Simulation summary

When the (Ti_Hf + Sr_Hf) complex in m-hafnium(IV) oxide (charge -1, spin 1/2, about C1 symmetry, nucleus: Sr with 7 O at 2.27 to 2.55 Å, part of the defect, 4.45 Å from the atom with the most spin) is calculated with HSE (remark: this charge is never the stable one; the sign means little, as η is near 1), the ⁸⁷Sr quadrupolar coupling constant CQ is 85.5 MHz and the η_EFG is 0.99.
We ran HSE on Au on Ti's site in tetragonal SrTiO3 (I4/mcm) (charge 0, spin 1/2, about C1 symmetry, nucleus: Sr with 12 O at 2.62 to 2.97 Å, 3.38 Å from the atom with the most spin) (remark: this charge is never the stable one; some of the distortion may be the host's own) and found that its ⁸⁷Sr quadrupolar coupling constant CQ is 9.44 MHz, its η_EFG is 0.42, its Voronoi spin population of the atom is -0.001 electrons and its d-orbital spin population in the atom's PAW sphere is -0.001 electrons.
We ran DD-PBE0 on HSE06 geometries on the (Sr_La + F_O) complex in hexagonal lanthanum sesquioxide (charge +1, spin 1/2, on the O site with 6 La at a mean 2.73 Å, about C1 symmetry, nucleus: Sr with 6 O at 2.38 to 2.83 Å and 1 F at 2.82 Å, part of the defect, 2.83 Å from the atom with the most spin) (remark: a lower, rearranged state exists) and found that its ⁸⁷Sr quadrupolar coupling constant CQ is 54.0 MHz and its Voronoi spin population of the atom is 0.000 electrons.
We ran r²SCAN on HSE06 geometries on Sr on Hf's site next to a vacancy of O in HfZrO4 (Pc) (polar orthorhombic phase, Hf and Zr in alternate (001) planes, charge -1, spin 1/2, on the O site with 2 Hf and 1 Zr at a mean 2.11 Å, about C1 symmetry, nucleus: Sr with 7 O at 2.33 to 2.89 Å, part of the defect, 3.67 Å from the atom with the most spin) (remark: the sign means little, as η is near 1) and found that its ⁸⁷Sr quadrupolar coupling constant CQ is 72.1 MHz.